Calculated properties

Pd50Ni33P17 glass / r²SCAN (remark: a learned potential made the glass) / density 9.715 g/cm³ / mean coordination 11.7 / mean bond length 2.626 Å / formation energy -0.238 eV/atom
Fe65Ta8B27 glass / r²SCAN (remark: a learned potential made the glass) / density 8.506 g/cm³ / mean coordination 12.1 / mean bond length 2.463 Å / formation energy -0.0250 eV/atom